DFT results

Q: What does r²SCAN+rVV10 give for CaB$_{2}$C$_{2}$ [I4/mcm]?
A: The energy above competing phases is -80 meV/atom.

Task: estimate the r²SCAN+rVV10 result for ThAuNTe [P4/nmm].
Answer: energy above competing phases 98 meV/atom